Simulation summary

Al4SbAs3 (P-43m)
functional: DFT (PBEsol)
electron effective mass: 0.15 m_e

Zn3SSeTe (P3m1)
functional: DFT (PBE)
electron effective mass: 0.09 m_e

BiSrSe2F, two-dimensional structure
functional: DFT (PBEsol)
electron effective mass: 0.11 m_e

Cd8SSe7 (Pm), +6.75% shear strain between [100] and [001]
functional: DFT (PBEsol)
electron effective mass: 0.06 m_e

indium gallium aluminum nitride (InGa4AlN6) (P3m1)
functional: r2SCAN meta-GGA
electron effective mass: 0.19 m_e

tantalum niobium oxide (Ta3NbO10) (Pmm2), under uniaxial strain of +4.5% in the [001] direction
functional: r2SCAN meta-GGA
electron effective mass: 0.63 m_e

ZrSi3O8 (P-4m2), -1.5% biaxial strain in the (001) plane
functional: DFT (PBEsol)
electron effective mass: 0.77 m_e

magnesium zinc oxide (MgZn3O4) (Cm)
functional: PBE+D3
electron effective mass: 0.20 m_e

indium gallium aluminum oxide (InGaAl2O6) (R3), +3% strain along [11-20], no Poisson relaxation
functional: optB88-vdW
electron effective mass: 0.28 m_e

Al4SbPAs2 (Pm)
functional: DFT (PBEsol)
electron effective mass: 0.29 m_e

vacancy-ordered double perovskite SnRb2Cl6, under uniaxial strain of +3% in the [110] direction
functional: WC
electron effective mass: 0.50 m_e

SnSiO4 (Cmmm)
functional: PBEsol+D3(BJ)
electron effective mass: 0.27 m_e

indium aluminum sulfide (InAl3S6) (Cm)
functional: DFT-LDA
electron effective mass: 0.56 m_e

GeSi3 (Cm), +1.5% uniaxial strain along [100], other dimensions held
functional: DFT-LDA
electron effective mass: 0.28 m_e

magnesium zinc selenide (MgZnSe2) (P63mc)
functional: DFT (PBEsol)
electron effective mass: 0.12 m_e

lithium tantalum niobium oxide (Li2TaNbO6) (R3), (0001) biaxial strain, ε = +2.25%
functional: DFT (PBE)
remark: doubtful
electron effective mass: 1.42 m_e

Sr3V2O8 (R-3m)
functional: vdW-DF
electron effective mass: 2.30 m_e

HfPbO2S (P4/mmm)
functional: DFT (PBEsol)
electron effective mass: 0.17 m_e

CrAgSSe (R3m)
functional: SCAN
electron effective mass: 0.45 m_e

La2BiAlO6 (C2/m)
functional: DFT (PBEsol)
electron effective mass: 1.20 m_e

zirconium tin oxide (ZrSn3O8) (P2)
functional: DFT (PBE)
electron effective mass: 0.30 m_e

lanthanum aluminum bismuth oxide (LaAl2BiO6) (R32)
functional: r2SCAN meta-GGA
electron effective mass: 0.33 m_e

Sc3TaO7 (C2221)
functional: DFT (PBEsol)
electron effective mass: 1.58 m_e

tungsten molybdenum sulfide (WMoS4) (P-6m2), (0001) biaxial strain, ε = +1%
functional: GFN1-xTB (tight binding)
remark: doubtful: it relaxed to a cell whose proportions differ from the given one's by over 8%
electron effective mass: 0.81 m_e

orthorhombic GeS (Pnma)
functional: rSCAN
electron effective mass: 0.26 m_e

barium strontium hafnium oxide (BaSrHf2O6) (P4/mmm)
functional: DFT-LDA
electron effective mass: 0.45 m_e

Mo3WSe8 (Imm2), +3.6% biaxial strain in the (010) plane, other dimensions held
functional: PBE+D3(BJ)
electron effective mass: 0.69 m_e

monoclinic Li2SO4, -2.25% strain along [010], no Poisson relaxation
functional: r2SCAN+D3(BJ)
electron effective mass: 0.63 m_e

hafnium zirconium sulfide (Hf3ZrS8) (P-4m2)
functional: DFT (PBE)
electron effective mass: 0.50 m_e

YAlGa2N4 (Pm)
functional: DFT (PBE)
electron effective mass: 0.22 m_e

CaLi4B2O6 (Pnnm), (100) in-plane biaxial strain of +3%, no out-of-plane cell relaxation
functional: DFT (PBE)
electron effective mass: 0.61 m_e

indium gallium phosphide (InGa2P3) (R3), 4.5 GPa
functional: TASK
electron effective mass: 0.20 m_e